[hybrid DFT (HSE06)] Ca4GeTeSe4 (I4/m): enthalpy of mixing ΔH_mix from the I4 end members Ca4GeSe5 and Ca4GeTe5 = 16.34 meV per atom